{"compound": "amorphous InGaZnO4 (cooled at 270 K/ps)", "system": "O atom (bonded to 1 In, 1 Ga and 1 Zn; 3.39 Å from the defect) at interstitial H (charge -1; as a hydroxyl; nearest metals Ga at 2.3 Å, Ga at 2.8 Å, In at 3.3 Å, In at 3.3 Å and In at 3.6 Å)", "method": "HSE06 on r2SCAN geometries", "remark": "such values missed their lab check; a learned potential made the glass; metals trap two of the electrons, and in HSE06 such forms are almost never as stable as charge +1", "nuclear quadrupole coupling constant C_Q of ¹⁷O [MHz]": 4.48}